Simulation summary

Formula & Case & Functional & H–N bond length at the defect [Å] & d(H···N) from the defect H to the closest acceptor it faces [Å] & Average distance between the defect C atom and 3 neighboring N atoms [Å] \\
\hline
beta-silicon nitride & $\mathrm{H_{i}}$–$\mathrm{C_{Si}}$ complex, defect charge +1, C1 point symmetry & HSE06 at r²SCAN's lattice & 1.004 & 2.066 & 1.391 \\